PBEsol predicts that Fe6MnPdB4 (Amm2) has a bulk modulus B0 of 229 GPa.
PBEsol gives Cu2GeSeTe2 (Cmc21) a bulk modulus B0 of 61 GPa.
SOGGA gives LiBa2NbO6 (Fm-3m) a bulk modulus B0 of 89 GPa.
HSE06 predicts that CaZnSn (F-43m) has a bulk modulus B0 of 47 GPa.
HSE06 gives TiCuIn (P63/mmc) a bulk modulus B0 of 113 GPa.
PBEsol gives indium zinc tin nitride (In2ZnSnN4) (Pm) a bulk modulus B0 of 137 GPa.
PBEsol predicts that BaCoAsO6 (P312) has a bulk modulus B0 of 110 GPa.
HSE06 predicts that CaLiPb (I4/mmm) has a bulk modulus B0 of 27 GPa.
PBEsol predicts that ordered MoSi0.5Ge1.5 (Cm) has a bulk modulus B0 of 189 GPa.
HSE06 predicts that beryllium lead sulfide (BePb3S4) (C2/m) has a bulk modulus B0 of 26 GPa.
MACE-MPA-0 (machine-learned potential) predicts that strontium lanthanum tantalum oxide (Sr2LaTaO6) (R-3) has a bulk modulus B0 of 118 GPa.
PET-MAD-S 1.6 (machine-learned potential) gives Ti2Pb intermetallic (Cmcm) (remark: doubtful: it relaxed to a cell whose proportions differ from the given one's by over 8%) a bulk modulus B0 of 93 GPa.
PET-OMAD-S (machine-learned potential) gives rock-salt scandium monoarsenide (Fm-3m) a bulk modulus B0 of 90 GPa.
PBEsol predicts that ordered Cd0.25Hg0.75Se0.25Te0.75 (R3m) has a bulk modulus B0 of 43 GPa.
PBEsol predicts that Ca3NF3 (Pm-3m) has a bulk modulus B0 of 81 GPa.
r2SCAN predicts that La2Sr2S3OCl2 (Pm) has a bulk modulus B0 of 14 GPa.